DFT results

[r2SCAN-D4//ωB97X-D3(BJ)] gas-phase dissociative ionization e⁻ + AlMe3(PMe3) → AlMe3 + PMe3⁺ + 2 e⁻ (remark: not checked against measurements): 0 K thermochemical threshold energy = 8.48 eV
[r2SCAN+rVV10] Ru(0001)-(1×1)-H with H in all fcc hollows, surface Ru atom (bonded to 12 Ru; 2.1 Å below the surface's top heavy atom; one of 16 alike): lower end of the Ru–Ru bond-length range = 2.62 Å, longest Ru-Ru bond distance = 2.70 Å
[HSE06 ΔSCF on r2SCAN geometries] amorphous In-Ga-Zn-O (In:Ga:Zn = 4:2:3), O atom (neighbours Zn at 2.02 Å (which has 5 O), In at 2.09 Å (4 O), In at 2.32 Å (5 O), In at 2.33 Å (5 O); 2.53 Å from the defect) at an O vacancy (charge +2; the missing O was bonded to 1 In, 1 Ga and 1 Zn; nearest metals Zn at 2.1 Å, Ga at 2.4 Å, In at 2.5 Å, In at 3.0 Å and Zn at 3.0 Å) (remark: not checked against measurements; a learned potential made the glass; without the cell's charged background, about 0.2 eV higher per unit of positive charge): XPS chemical shift ΔEb of the O 1s level relative to its mean in the defect-free film = 0.15 eV
[r2SCAN+rVV10] isolated slab with 6 metal-atom layers built from bulk antipolar Pbca Hf0.5Zr0.5O2 in the (100) orientation, indices in the a, b, c = 10.0, 5.2, 5.1 Å setting, Hf/Zr alternating plane by plane, after adsorption of 2 H2O per side per 27 Å² cell (remark: not checked against measurements; sensitive to the arrangement of H; the k-mesh can miss a band edge): mean electron affinity χ of the two faces, referenced to the bulk conduction band minimum = 2.87 eV
[optB88-vdW//r2SCAN+rVV10] amorphous HfO2 with 6.7 OH/nm², reaction Ru(C6H6)(chd) → Ru(C6H6)* + chd (Ru(C6H6)(chd) = (benzene)(1,3-cyclohexadiene)ruthenium), A = 1.19 nm² per cell (remark: not checked against measurements; one patch of a glass that a learned potential made): reaction energy before product desorption, relative to the separated reactants = 0.86 eV, reaction energy from the separated reactants to the separated products = 1.72 eV, product desorption energy = 0.86 eV
[RPBE + a wind-force scattering model] orthorhombic Al2Ti in Cmmm, #65, vacancy-mediated Ti self-diffusion jump, jump distance 3.78 Å, fractional displacement (0, -0.31, 0), cell with a < b (remark: the same calculation in r2SCAN missed its lab check; may depend on the cell's size; another atom leaves its site on the way; the calculated sign isn't robust; its sign is often wrong in transition metals): electron-wind coefficient K = Z*_wind ρ for current along the jump (negative for a push along the electron flow) = 15 μΩ cm
[HSE06] monoclinic InGaZnO4 (IGZO) in P2/m, #10, rhenium substituting for gallium, Ga and Zn ordered in rows, charge +3, spin 1/2, about Cs symmetry, nucleus: In with 6 O at 2.11 to 2.36 Å, 3.72 Å from the atom with the most spin, mean of 2 alike (remark: the sign means little, as η is near 1): CQ(¹¹⁵In) = 188 MHz, asymmetry of the EFG tensor = 0.91
[GGA-PBEsol] monoclinic (P21/c) HfO2 with Er on 6.25% of the cation sites and compensating vacancies on 1.56% of the O sites, clamped to the polar phase's (001) plane at 0% biaxial strain, in its own lowest orientation, one quasi-random Hf30Er2O63 cell (remark: not checked against measurements): shortest edge length of the pseudo-cubic unit cell = 5.032 Å, median of the three pseudocubic lattice parameters = 5.240 Å, largest pseudocubic lattice parameter = 5.287 Å
[detailed balance with unit sticking on optB88-vdW//rev-vdW-DF2] CH3CH(CH3)OH adspecies on the Al termination of Al3Ti(110) (remark: the same calculation in rev-vdW-DF2 missed its lab check on binding energies): log10 of the desorption rate constant in s⁻¹ at 200 °C = 7.7, log10 of the desorption rate constant in s⁻¹ at 300 °C = 9.2, log10 of the desorption rate constant in s⁻¹ at 400 °C = 10.2
[LAK on r2SCAN geometries] amorphous In-Zn oxide (In:Zn = 1:1), O atom (neighbours Zn at 1.97 Å (which has 4 O), Zn at 2.04 Å (4 O), In at 2.09 Å (5 O), In at 2.18 Å (6 O); 2.69 Å from the defect) at an O vacancy holding one H (charge +1; as H on metal; the missing O was bonded to 2 In and 1 Zn; nearest metals In at 2.0 Å, Zn at 2.1 Å, In at 2.2 Å, In at 3.1 Å and Zn at 3.7 Å) (remark: such values missed their lab check; a learned potential made the glass): ¹⁷O C_Q = 3.57 MHz, asymmetry ηQ of the quadrupole coupling tensor = 0.20
[ωB97M-V//ωB97X-D3(BJ)] the gas-phase dissociation ZnMe(O2CH) → ZnMe + O2CH (remark: not checked against measurements): bond dissociation energy D_0 = 4.68 eV
[rev-vdW-DF2 with HSE06 band edges] B-tantalum pentoxide, interstitial aluminum atom, each chemical potential set to the energy per atom of the pure element (remark: a lower state may be missing; not checked against measurements): formation energy ΔEf with the Fermi level at the center of the bandgap = -5.25 eV, most stable charge state with the Fermi level at midgap = 3 e
[transition-state theory on optB88-vdW//r2SCAN+rVV10] Si(100)-(2×1), with one H on each dimer atom, reaction Si-H* + SiCl4 → Si-SiCl3* + HCl, 1.18 nm² cell, gas at 10 Pa (remark: r2SCAN+rVV10 missed its lab check on sticking probabilities; an upper limit; other bonds change too; with estimated vibrations): log10(k/s⁻¹) from the adsorbed state at 250 °C = -5.5
[r2SCAN+rVV10] 0.5 ML O(3-fold hollow)/Mo(110)-(2×1), surface Mo atom (bonded to O and 10 Mo, and to O of the adsorbate; 1.1 Å below the adsorbate-free surface's top heavy atom) beside the adsorbed product of the step H2O → OH* + H* (H2O dissociates at a bond to H), coverage = 0.89/nm2 (remark: the product may have lower forms): bonded Mo–O distance = 2.06 Å, lower end of the Mo–Mo bond-length range = 2.60 Å, longest Mo-Mo bond distance = 3.24 Å, r(Mo_surf–O_ads) = 2.22 Å
[RPA+rSE@PBEsol//r2SCAN+rVV10] RuCp2 adsorbed on α-cristobalite SiO2(101) with 2.4 OSiMe3 and 2.4 OH per nm², associative (non-dissociative) adsorption at 0.61 nm⁻² (remark: not checked against measurements; one of several forms of this termination): adsorption energy E_ads (negative = exothermic) = -0.48 eV
[r2SCAN-D4/SMD//B3LYP-D4 with 12 explicit outer waters] aqueous equilibrium C2H5O7P2³⁻ ⇌ C2H4O7P2⁴⁻ + H⁺, ligand, in any protonation state: 1-hydroxyethane-1,1-diphosphonate (remark: the method's mean absolute error on like measurements is 2.0 log units): acid dissociation exponent at 25 °C = 10.5